Simulation summary

monoclinic P21/c Hf0.5Zr0.5O2 co-doped with Y (12.5%) and Mo (6.25%) on the cation sublattice, no applied stress, one SQS realization with cell contents Hf13Zr13Y4Mo2O64 | r2SCAN+rVV10 | mean Bader net atomic charge on yttrium 2.24 e | mean Bader net atomic charge on hafnium 2.72 e | mean Bader net atomic charge on zirconium 2.68 e | mean Bader net atomic charge on molybdenum 2.85 e | mean Bader net atomic charge on oxygen -1.33 e
first intermediate in the aqueous cleavage of the Si-N bond of Si(NHSiH3)(NH2)2-NHSiH3 (a cluster model of silicon nitride) by OH⁻ with N(CH3)4⁺, 3 further explicit waters, etchant at 1 mol/L, its parts already together, associative path; at this point: adduct | ωB97M-V/SMD//B3LYP-D4 | WBI(Si–N_leaving) 0.71 | IAO partial charge of the central Si 1.69 e | IAO charge on the leaving N -1.17 e | Wiberg bond index of the newly formed Si–O bond 0.47
quartz (SiO2) (P3_221, trigonal), F-Hf pair (F(i)–Hf(Si)), μ_tot(q = +1) = 0 μB, μ_tot(q = 0) = 1 μB, q = 0 in a metastable atomic configuration | HSE06 (remark: it has rearranged away from the named sites; the same atoms are lower as another defect; one vibration describes it poorly; from an extrapolated curve; such values missed their lab check) | SHR in charge state +1, from the geometry of charge state 0 82
Al_Hf defect near the interface between amorphous HfO2 and the amorphous Al2O3 beneath it, at a depth of 2.2 Å in amorphous HfO2 from interface 2, 6-fold coordinated by O | TASK (remark: one site in one model; a metastable level in HSE06; not converged with the cell's size; the same calculation in HSE06 missed its lab check) | (0/-1) charge transition level above the VBM of amorphous HfO2 0.72 eV
4H-SiC (P6_3mc, hexagonal), pair made of F in an interstitial position and a vanadium dopant on a Si site, 4H polytype, charge +1, spin 1/2, on the quasi-cubic site of Si, about C1 symmetry, nucleus: C with 3 Si at 1.85 to 1.87 Å and 1 V at 1.96 Å, 1.96 Å from the atom with the most spin | HSE06 | isotropic ¹³C hyperfine coupling constant -14.3 MHz | anisotropic ¹³C HFC A_aniso (A∥ = A_iso + 2A_aniso) 2.21 MHz | Voronoi spin population of the atom -0.012 electrons | Ns↑ − Ns↓ in the atom's PAW sphere -0.002 electrons | local p-channel spin population (PAW-sphere projection) -0.014 electrons
Si-Ge bond breaking by NH2O⁻(aq) in SiGe modeled as a SiH3-GeH3 cluster, 3 additional explicit H₂O, etchant at 1 mol L⁻¹, associative reaction path | DLPNO-CCSD(T)/CBS//B3LYP-D4 plus ωB97M-V/SMD solvation (remark: this method missed its lab check; ωB97M-V's barriers for Ge and SiGe are far above those from measured etch rates) | free energy of activation ΔG_act (25 °C, max. rise from reactants or any prior minimum) 48.6 kJ mol⁻¹ | log10 of the Eyring rate constant per bond (s⁻¹) at 25 °C and 1 M etchant 4.3
*TiF4 + *H → *TiF3 + *HF on C54-TiSi2(111), Si-terminated, with 17.6 H/nm² preadsorbed, simulation cell of 1.36 nm² in the surface plane | rev-vdW-DF2 (remark: the layer has a lower arrangement that the search missed; the barrier may be too high, as the path starts above the reactants' lowest state; the surface itself rearranges; the layer rearranges into a higher form than its reference, and a lower one may exist; the search may have missed a lower arrangement of the layer; may include a further rebuilding of the surface; a lower path, on which other bonds change too, may exist; the barrier may be too low, as DFT didn't follow the whole path) | stretched Ti-F bond length in the TS geometry (bond breaking) 2.90 Å | F-H bond length in the transition state (forming bond) 1.03 Å | imaginary frequency of the transition state (magnitude, rigid slab) 20 cm⁻¹ | transition-state net Bader charge of the adsorbate 0.12 e | ΔZPE‡ (forward) -0.03 eV
single oxygen vacancy near the interface between (100)-oriented orthorhombic HfO2 and the amorphous SiO2 beneath it, distance into orthorhombic HfO2 from interface 2: 3.0 Å, site with 4 Hf bonds | HSE06 (remark: one site in one model; a metastable level; this method missed its lab check) | (+1/0) charge transition level above the VBM of orthorhombic HfO2 4.02 eV | (+1/0) transition level below the conduction band minimum of orthorhombic HfO2 2.01 eV | (+1/0) charge transition level above the VBM of amorphous SiO2 4.43 eV | (+1/0) charge transition level below the CBM of amorphous SiO2 3.05 eV | (0/-1) charge transition level above the VBM of orthorhombic HfO2 5.36 eV | (0/-1) transition level below the conduction band minimum of orthorhombic HfO2 0.67 eV
bixbyite In2O3, Mg-Ga pair (Mg(In)–Ga(In)), charge 0, spin 1/2, on the In site with 6 O at a mean 2.18 Å and the In site with 6 O at a mean 2.19 Å, about C1 symmetry, nucleus: Mg with 6 O at 2.09 to 2.19 Å, part of the defect, 2.15 Å from the atom with the most spin | HSE06 (remark: a lower, rearranged state exists; the isotropic part lacks core polarization) | isotropic hyperfine constant a(²⁵Mg) 3.60 MHz | anisotropic ²⁵Mg hyperfine coupling constant b (A∥ = a + 2b) -0.24 MHz
tetragonal Al3Ti (I4/mmm, tetragonal), vacancy-mediated Re diffusion, initial configuration Re on Al site plus V(Al), ground-state pair has Re shifted to the Ti site | PBEsol on r2SCAN geometries (remark: not checked against measurements; activation energies built on it missed their lab check) | in-plane migration barrier, (001) plane 1.50 eV | upper limit on the migration energy for diffusion in all three dimensions 2.06 eV | E_saddle,max (solute hops) − E_min (solute–vacancy pair) 1.50 eV
O diffusion along the coincident-site Rh(111)/Al2O3(0001) heterointerface (Al-terminated α-Al2O3), coincidence-site match of 3:1 surface cells, θ = 30°, Al2O3 strain -2.2%, -2.2% | RPBE (remark: the same calculation in r2SCAN missed its lab check; an idealized interface; some host atoms leave their sites in the lowest form; the cell's two interfaces act on each other across the thin layer) | Em of interstitial O along [-101] 0.97 eV | Em of interstitial O along [1-21] 0.97 eV
alpha-Al2O3 (R-3c), Ge on Al's site next to Ge on Al's site, in its lowest form at each charge | HSE06 (remark: not checked against measurements) | Ω_rel at q = 0 12.9 Å3 | slope of the defect formation energy versus biaxial strain in the (001) plane (tensile positive) for charge state 0 -387 meV/% | slope of defect formation energy vs. axial tensile strain, uniaxial stress in the [100] direction, q = 0 -136 meV/%
a Si dangling bond (backed by two O and one Ge) near the interface of SiO2 on Ge(001), 1.1 Å into the amorphous SiO2 from interface 2, total charge 0, reaction: Si• + HCl → Si-Cl + H | r2SCAN + transition-state theory with a kT/h prefactor (remark: one path at one site in one model; the products have a lower arrangement; not checked against measurements) | zero-point-corrected log10 of the reverse reaction rate in s⁻¹ at 125 °C 9.6 | zero-point-corrected log10 of the reverse reaction rate in s⁻¹ at 400 °C 11.2
an N dangling bond (backed by two Si and one Ga) with added F near the interface of Si3N4 on the polar faces of Al0.25Ga0.75N, 1.4 Å into the amorphous Si3N4 from interface 1, the metal face, (0001), of Al0.25Ga0.75N against Si3N4 | TASK (remark: one site in one model; shallow levels aren't counted; a lower structure may be missing; the passivant doesn't stay bonded at the defect; the defect moves or rebonds away from this site; the carrier is trapped on other atoms nearby) | stable charge state at the VBM of Al0.25Ga0.75N 1 e | stable charge state at the CBM of Al0.25Ga0.75N -2 e
rock-salt MgO, N-B pair (N(O)–B(Mg)), charge -1, spin 1/2, about Cs symmetry, nucleus: O with 5 Mg at 1.97 to 2.05 Å, 2.89 Å from the atom with the most spin | r2SCAN on HSE06 geometries (remark: this charge is never the stable one) | ¹⁷O quadrupole coupling constant 1.58 MHz | Voronoi spin population of the atom 0.039 electrons
isolated Cr adatom at the A-type step (square microfacet) of Cu(111) | r2SCAN+rVV10 (remark: this method missed its lab check on barriers) | upper-terrace diffusion barrier (hopping) 0.039 eV | activation energy for adatom hopping along the foot of the step 0.195 eV | descent saddle-point energy for the hop mechanism, relative to the upper-edge adsorption site 0.592 eV | ES barrier for descent by hopping, E_saddle(step) − E_saddle(terrace) 0.598 eV | step-descent barrier by exchange, from the upper step edge 0.541 eV | ESB for descent by exchange (descent transition state relative to terrace transition state) 0.547 eV
first transition state in the aqueous cleavage of the Ge-O bond of Ge(OH)3-OSiH3 (a cluster model of SiGe's oxide) by H3PO4, 4 further explicit waters, etchant at 1 mol/L, associative path; at this point: Ge-O forms | B3LYP-D4/C-PCM | length of the Ge–O bond to the leaving group 1.782 Å | modulus of the imaginary frequency ωi 61 cm⁻¹ | length of the partially formed Ge-O bond 2.603 Å | attack angle relative to the bond to the leaving group 172 deg
hydroxylated wurtzite ZnO(0001) (5.6 bridging OH/nm²), surface O atom (bonded to 2 Zn, and to In of the adsorbate; 0.2 Å above the adsorbate-free surface's top heavy atom) beside the adsorbed product of the step O-InEt2* + H2O → O-InEt(OH)* + C2H6 (earlier: InEt3 binds at O-H and loses Et as C2H6), surface coverage 0.92 nm⁻² | r2SCAN ΔSCF on r2SCAN+rVV10 geometries (remark: its lab check passed, but had no case like this; the slab has an unscreened polarization field; the product may have lower forms) | final-state relaxation term in BE(O 1s) − BE(substrate O 1s) -0.04 eV
amorphous Ga-Zn mixed oxide with a molar Ga-to-Zn ratio of 1:1, Zn atom (with a share of the trapped electrons; neighbours O at 1.91 and 1.99 Å; nearest metal Ga at 2.35 Å; 4.66 Å from the defect) at interstitial H (charge -1; as a hydroxyl; nearest metals Ga at 2.5 Å, Zn at 2.6 Å, Zn at 2.7 Å, Ga at 2.7 Å and Ga at 3.6 Å) | r2SCAN (remark: not checked against measurements; a learned potential made the glass; metals trap two of the electrons; includes a lasting rearrangement of the glass; without the cell's charged background, about 0.2 eV higher per unit of positive charge; with the core hole its sign may differ) | initial-state Zn 1s binding energy relative to the average for zinc in the defect-free film 0.74 eV | initial-state chemical shift of the Zn 1s XPS binding energy from the same atom's defect-free value 0.63 eV
HCOOH* → COOH* + H* on Ir(111) at an hfac precoverage of 1.9 nm⁻², 1.61 nm² cell, hfac: hexafluoroacetylacetonate | harmonic transition-state theory on RPBE//rev-vdW-DF2 | log10 of the backward rate constant in site⁻¹ s⁻¹ at 300 °C and unit coverages 5.3
first-formed intermediate in the aqueous reaction of HF2⁻ with the GeO2 model cluster Ge(OH)3-OGe(OH)3 that breaks the germanium–oxygen bond, 4 further explicit waters, etchant at 1 mol/L, associative path; at this point: adduct | ωB97M-V/SMD//B3LYP-D4 | WBI(Ge–O_leaving) 0.53 | IAO partial charge of the central Ge 1.75 e | IAO charge on the leaving O -0.93 e | Wiberg bond index of the newly formed Ge–F bond 0.47
alpha-quartz GeO2 (P3121), Pt on Ge's site, in the growth that favours it most, with chemical potentials relative to the elements of 0 eV for Pt and -3.08 eV for Ge | r2SCAN with HSE06 band edges (remark: an unsure finite-size correction; not checked against measurements) | charge-state +3 formation energy (EF at the VB maximum) -0.07 eV | charge-state -3 formation energy (EF at the VB maximum) 17.65 eV | charge-state -4 formation energy (EF at the VB maximum) 23.71 eV
bare TiN(100), I atom (bonded to Ti of the surface) of reacted HI (split into I (on Ti) and H (on Ti)), coverage 0.86 per nm² | r2SCAN ΔSCF on r2SCAN+rVV10 geometries (remark: not checked against measurements; other products may be lower) | BE(I 3d5/2) + Φ(adsorbate-free surface) − BE(I 3d5/2, I bonded to H in HI gas) -5.84 eV | I 3d5/2 BE shift, initial-state part (adsorbate-free surface WF added, reference: I bonded to H in gas-phase HI) -2.85 eV | electronic relaxation part of the work-function-corrected iodine 3d5/2 XPS shift vs. I attached to H in HI vapour (Φ of the adsorbate-free surface added) -2.99 eV
a-InGaZnO (In:Ga:Zn = 5:1:3), O atom (bonded to 4 In; 2.69 Å from the defect) at an O vacancy holding one H (charge +1; as H on metal; the missing O was bonded to 4 In; nearest metals In at 2.0 Å, In at 2.0 Å, In at 2.3 Å, In at 3.6 Å and In at 3.6 Å) | r2SCAN (remark: not checked against measurements; a learned potential made the glass; without the cell's charged background, about 0.2 eV higher per unit of positive charge; with the core hole its sign may differ) | initial-state O 1s binding energy relative to the average for oxygen in the defect-free film 0.18 eV | initial-state chemical shift of the O 1s XPS binding energy from the same atom's defect-free value 0.27 eV
gas-phase protolysis Ti(N(CH3)2)3Cp + HCl → Ti(N(CH3)2)3Cl + CpH | PW6B95-D3(BJ) on a saddle from the learned potential OrbMol-v2 (remark: not checked against measurements; DFT didn't confirm this saddle) | relative electronic energy ΔE of the singlet TS (separated reactants as zero) 93.2 kJ mol⁻¹
amorphous HfO2 on monolayer MoS2, Hf atom (bonded to 6 O at 1.96 to 2.30 Å; 1.9 Å from the defect's centre; 2.2 Å into the amorphous HfO2 from the interface) at an O vacancy (charge +2; 1.1 Å into the amorphous HfO2 from the interface) in a stack | r2SCAN ΔSCF on HSE06+D3(BJ) geometries (remark: atoms' shifts narrowly missed their lab check; one small model of the interface; the defect has rebonded away from its first site; the frozen core made Hf's shifts 21% too large in test molecules) | ΔEB(Hf 4f) relative to the same atom in the defect-free system 0.92 eV
free-standing (001) slab of polar orthorhombic (Pca21) Hf0.5Zr0.5O2 with 6 cation layers, polar axis c, Hf and Zr in alternate planes, 1×2 cell, with 2 × (OH⁻ added on the positive face and H⁺ added on the negative face), doped with 1 Y for Hf and 1 interstitial H per 53 Å² cell, dopants in the outermost cation layer at the polarization's positive face | PBEsol on r2SCAN+rVV10 geometries (remark: not checked against measurements; includes a lasting rearrangement of the host; sensitive to the arrangement of H) | dopant-induced shift in the vacuum-level step ΔE_vac (P+ surface minus P− surface) -0.52 eV
reconstructed clean m-HfO2(001) surface, subsequently with O exchanged for 2 Cl (2.8 per nm²), recoil ejection of Hf from the surface, kick along the outward normal to the Hf atom, which has 4 Hf-O and 2 Hf-Cl bonds to the surface and lies 3.39 Å below the highest atom, 1.06 nm² cell at 0 K, one trajectory after a recoil of 15.22 eV, the departing fragment being the kicked atoms with any ligands that hung on them, less any that have broken away | r2SCAN molecular dynamics (remark: may be off, as the trajectory didn't conserve energy well) | normal-component kinetic energy of the leaving fragment at 14.43 fs 12.57 eV | normal-component kinetic energy of the leaving fragment at 27.44 fs 8.91 eV | normal-component kinetic energy of the leaving fragment at 45.32 fs 5.72 eV | normal-component kinetic energy of the leaving fragment at 69.32 fs 3.69 eV | normal-component kinetic energy of the leaving fragment at 96.31 fs 2.36 eV | normal-component kinetic energy of the leaving fragment at 135.31 fs 0.88 eV
α-As2Te3 (C2/m), Ba on As's site, on the 4i site with 3 Te neighbours at a mean 2.67 Å | HSE06 (remark: a lower state may be missing; a charge may not be stable; not converged with the cell's size; spin-orbit coupling matters here, and is left out; this method missed its lab check) | transition level (+1/-1) above Ev 0.06 eV | transition level (+1/-1) below Ec 0.67 eV
a single Na adatom on Zn(0001) | RPBE (remark: the same calculation in r2SCAN+rVV10 missed its lab check on metal adatoms) | E_ads (vs. isolated atom, negative = bound) -0.829 eV
amorphous Ga-Zn mixed oxide with a molar Ga-to-Zn ratio of 1:5, Zn atom (bonded to 3 O and 1 H; to 4 O without the defect; 1.89 Å from the defect) at an O vacancy holding one H (charge +1; as H on metal; the missing O was bonded to 2 Ga and 1 Zn; nearest metals Ga at 1.7 Å, Zn at 2.0 Å, Ga at 2.9 Å, Zn at 3.1 Å and Ga at 3.4 Å) | r2SCAN (remark: such values missed their lab check; a learned potential made the glass) | ⁶⁷Zn quadrupole coupling C_Q (eQV_zz/h) 26.7 MHz | η (EFG) 0.49
zinc-blende GeSi (F-43m), Sn on Si's site, ordered model, neutral | r2SCAN + T-matrix (remark: not checked against measurements; the real, disordered material conducts heat much less well) | f_res,min from the phonon scattering phase shifts, sharp or broad resonance 2.3 THz